activated complex for carbon diffusion into the silicon-terminated (111) face of CoSi$_2$, 2.0 C atoms per nm², between the lowest-energy surface and subsurface (depth ≤ 2.58 Å) sites; rev-vdW-DF2; height of C above the clean surface's top atoms: 0.09 Å; distance from C to the nearest Si: 1.82 Å; distance from C to the nearest Co: 1.88 Å; Bader charge of C: -1.77 e
β-Si$_3$N$_4$(0001) with 6.0 NH$_2$/nm² and 6.0 NH/nm², band of the antisymmetric Mo-C stretch of C bonded to Mo and O (mixed with the skeletal bend at C bonded to Mo and O; 2 modes per cell) at the reacting site after the step Mo(CO)6 → Mo(CO)5* + CO, cell area 1.5 nm²; r2SCAN+rVV10 (remark: such values missed their lab check in r2SCAN+rVV10; the product may have lower forms); harmonic wavenumber (intensity-weighted mean): 411 cm-1; harmonic wavenumber with D in place of H: 411 cm-1
adsorbate layer of N(CH$_3$)$_2$ on NiSi$_2$(111) with Si termination, surface cell area 1.15 nm²; rev-vdW-DF2 (remark: not checked against measurements); mean formation energy per adsorbate (6.1 per nm², against CH4(g), NH3(g) and H2(g)): 1.68 eV
Te-site F in free-standing 2H-MoTe$_2$ single layer; DFT-HSE06 (remark: such sites, shapes and spins missed their lab check); net spin moment (charge +1): 0.0 μB; distance from the F atom to its nearest neighbour, Mo (charge +1): 2.23 Å; Bader charge of the F atom (charge +1): -0.76 e; net spin moment (charge 0): 1 μB; distance from the F atom to its nearest neighbour, Mo (charge 0): 2.15 Å; Bader charge of the F atom (charge 0): -0.77 e
polar orthorhombic (Pca21) ZrO$_2$ with Al on 3.12% of the cation sites and F on 1.56% of the anion sites, unstressed, a single quasi-random Zr$_{31}$AlO$_{63}$F supercell, uniform P reversal in which polar and spacer layers trade places; r2SCAN+rVV10 (remark: not checked against measurements; the band's highest image may be no saddle; another path to the same state is lower); switching barrier: 95.4 meV per formula unit
an isolated pair of neutral N and I atoms, lowest electronic state found, relative to the separate atoms; scalar-relativistic PBE0 (remark: not checked against measurements); interaction energy (1.1 Å apart): 42.03 eV; interaction energy (1.2 Å apart): 24.50 eV; interaction energy (1.3 Å apart): 13.45 eV; interaction energy (1.4 Å apart): 6.641 eV; interaction energy (1.5 Å apart): 2.538 eV; interaction energy (1.6 Å apart): 0.139 eV
amorphous HfO$_2$ surface with an initial OH density of 6.7 nm⁻², after uptake of 5.0 HF nm⁻², removal of one surface atom as H2O(g), 1.20 nm² surface cell; r2SCAN+rVV10 (remark: not checked against measurements; a rebuilt layer, which a real surface needn't reach; an upper bound; one patch of a glass that a learned potential made); removal energy (at the easiest site found, with any ligands taken from the surface): 0.89 eV
amorphous indium gallium zinc oxide with an atomic ratio of In:Ga:Zn = 1:1:2, Zn atom (bonded to 3 O and 1 H; to 4 O without the defect; 1.98 Å from the defect) at an O vacancy holding two H (charge +2; as one H on metal and a hydroxyl; the missing O was bonded to 1 In and 3 Zn; nearest metals Zn at 2.0 Å, Zn at 2.0 Å, In at 2.1 Å, Zn at 2.4 Å and Zn at 3.6 Å); LAK on r2SCAN geometries (remark: such values missed their lab check; a learned potential made the glass); quadrupole coupling C_Q of ⁶⁷Zn: 39.0 MHz
bare p(2×2) buckled-dimer (100) surface of silicon modified by adding 10.2 fluorine atoms per square nanometer, recoil ejection of F from the surface, single trajectory, topmost F bonded to 1 surface Si atom and given 6.874 eV of kinetic energy along the outward normal, 1.18 nm² supercell, T = 0 K; r2SCAN molecular dynamics; magnetic moment within the F's atomic spheres (at 6.77 fs): 0.00 μB; magnetic moment within the F's atomic spheres (at 15.04 fs): 0.00 μB; magnetic moment within the F's atomic spheres (at 25.81 fs): 0.39 μB; magnetic moment within the F's atomic spheres (at 37.34 fs): 0.54 μB; magnetic moment within the F's atomic spheres (at 54.46 fs): 0.59 μB
gas-phase dissociative ionization e⁻ + SiH2(NMe2) → SiH2⁺ + NMe2 + 2 e⁻; PBE0-D3(BJ)//ωB97X-D3(BJ) (remark: not checked against measurements); thermochemical threshold energy at 0 K: 12.00 eV
Y–Sc co-doped polar o-phase HfO$_2$ (Pca2_1) with Y on 3.12% and Sc on 3.12% of cation sites, compensated by vacancies on 1.56% of O sites, unstressed, a single quasi-random Hf$_{30}$YScO$_{63}$ supercell, uniform P reversal in which polar and spacer layers trade places; DFT-PBEsol (remark: not checked against measurements; another path to the same state is lower); switching barrier: 96.5 meV per formula unit
reaction RhH(PF3)4(g) + 2 SiH2I2(g) → RhSi(s) + SiI4(g) + 4 PF3(g) + 5/2 H2(g); optB88-vdW//rev-vdW-DF2 (remark: this method missed its lab check, putting depositions too far uphill); electronic reaction energy: 0.21 eV; reaction free energy with each gas at 1 bar (200 °C): -2.95 eV; reaction free energy with each gas at 1 bar (300 °C): -3.54 eV; reaction free energy with each gas at 1 bar (400 °C): -4.12 eV
clean (110) surface of molybdenum, reaction MoCl5 → MoCl4* + Cl* at a full inhibitor layer of pentanenitrile (bound by BuCN → C5H8N* + ½ H2; 2.6 per nm²), less one molecule per cell,, 1.54 nm² supercell; optB88-vdW//r2SCAN+rVV10 (remark: not checked against measurements); transition-state energy (relative to the separated reactants): -5.29 eV; activation barrier (from the adsorbed state): 0.17 eV; reaction energy (from the separated reactants to the adsorbed products): -5.59 eV
an adatom of Al on free-standing monolayer InSe; DFT-HSE06 (remark: the same atoms are lower as another defect; such sites, shapes and spins missed their lab check); height of the Al atom above the sheet's outer atomic plane (charge +1): 1.87 Å; Bader charge of the Al atom (charge +1): 0.79 e; net spin moment (charge -1): 0.0 μB; distance from the Al atom to its nearest neighbour, Se (charge -1): 2.60 Å; height of the Al atom above the sheet's outer atomic plane (charge -1): 1.92 Å; Bader charge of the Al atom (charge -1): 0.79 e
MoSi$_2$ (molybdenum silicide) [I4/mmm], off-center substitutional S at the Mo site; DFT-r2SCAN (remark: not checked against measurements); formation energy relative to that of S's most stable site (extreme Mo-rich limit, where a native defect costs no energy): 7.72 eV; formation energy relative to that of S's most stable site (extreme Si-rich limit, where a native defect costs no energy): 0.00 eV; formation energy relative to that of S's most stable site (chemical potentials midway between their two extremes): 3.30 eV
Σ3 (112)[1-10] symmetric tilt grain boundary in fcc Cu; DFT-r2SCAN (remark: this method missed its lab check); grain boundary energy: 0.658 J/m²; excess volume per area: 0.10 Å
polar orthorhombic (Pca21) Hf$_{0.5}$Zr$_{0.5}$O$_2$ with Ga on 6.25% of the cation sites and Ta on 6.25% of the cation sites, zero external stress, single Hf$_{14}$Zr$_{14}$Ga$_2$Ta$_2$O$_{64}$ SQS cell, concerted ferroelectric switching via tetragonal geometry; r2SCAN+rVV10; mean travel of the anions relative to the cations: 0.526 Å; effective charge of an anion over its travel: -1.96 e
H interstitial in amorphous InGaZnO$_4$ (cooling rate 270 K/ps), structure 3, 168 atoms per cell, E$_F$ = E$_C$, μ = ½E(H$_2$); DD-PBE0 (remark: a learned potential made the glass; not checked against measurements); formation energy at the most stable site (charge +1): -1.00 eV; formation energy at the most stable site (charge -1, counting only the hydride at -1): 0.24 eV
Si-Si scission by F⁻(aq) (Si model cluster: SiH(SiH$_3$)$_2$-SiH$_3$), 3 additional explicit H₂O, etchant at 1 mol L⁻¹, alternative pathway (direct, no adduct) rather than the lowest found; LC-ωPBE-D3(BJ)/SMD//B3LYP-D4 (remark: this method missed its lab check); Gibbs energy barrier at 25 °C (largest rise from the reactants or any minimum reached first): 142.4 kJ/mol
reaction chain-C6* → CCCC* + C2* on Ru/Si-terminated CsCl-type RuSi(110), chain-C6: a chain of bare carbon atoms; harmonic transition-state theory on r2SCAN+rVV10//rev-vdW-DF2 (remark: the same calculation in rev-vdW-DF2 missed its lab check on barriers; the surface itself rearranges; a much lower path may exist); log10 of the forward rate constant in s⁻¹ (200 °C): -6.9; log10 of the forward rate constant in s⁻¹ (300 °C): -3.6; log10 of the forward rate constant in s⁻¹ (400 °C): -1.2; log10 of the backward rate constant in s⁻¹ (300 °C, per site at unit coverages): 4.6
H-terminated Ge(110) except at the reaction site, reaction SbH3(g) → SbH2* + H* (dissociative adsorption) at two bonded surface atoms (bare Ge and bare Ge), 1.36 nm² surface cell; r2SCAN+rVV10 (remark: this method missed its lab check on barriers); activation barrier (from the adsorbed state): 0.55 eV; transition-state energy (relative to the separated reactants): -0.14 eV; reverse barrier: 1.94 eV
α-quartz SiO$_2$, carbon-on-silicon substitution (C$_\text{Si}$), q = 0; DFT-r2SCAN (remark: such values missed their lab check; the frozen core may make Si's shifts 10 to 20% too large); initial-state Si 2p binding-energy shift from the perfect crystal (one atom 2.8 Å from the defect's centre): 0.31 eV; initial-state Si 2p binding-energy shift from the perfect crystal (mean over 3 atoms 2.9 Å from the defect's centre): 0.29 eV
dissociation of adsorbed SiFI into adsorbed SiI and F on the Ni/Si-terminated NiSi(111) surface; harmonic transition-state theory on optB88-vdW//rev-vdW-DF2 (remark: the same calculation in rev-vdW-DF2 missed its lab check on barriers; the surface itself rearranges; an adsorbate has partly split); log10 of the forward rate constant in s⁻¹ (200 °C): 3.9; log10 of the forward rate constant in s⁻¹ (300 °C): 5.4; log10 of the forward rate constant in s⁻¹ (400 °C): 6.5
amorphous In$_2$O$_3$ (a-In$_2$O$_3$), In atom (bonded to 6 O at 2.14 to 2.32 Å), no defects, quench #2; HSE06 on r2SCAN geometries (remark: such values missed their lab check, which had only other elements; a learned potential made the glass; the sign means little, as η is near 1); quadrupole coupling C_Q of ¹¹⁵In: 115 MHz